First-principles data

Ta19Nb4Pb2 (P4/mmm) was studied in r2SCAN, where its bulk modulus equals 158 GPa.